DFT results

formula; case; method; dNN(Re–Te) at q = +1 [Å]; Re dopant offset from the lattice site at q = +1 [Å]; dNN(Re–Te) at q = 0 [Å]; Re dopant offset from the lattice site at q = 0 [Å]; dNN(Re–Te) at q = -1 [Å]; Re dopant offset from the lattice site at q = -1 [Å]
cubic zinc telluride; substitutional Re on the Zn site; HSE06; 2.58; 0.05; 2.71; 0.03; 2.64; 0.02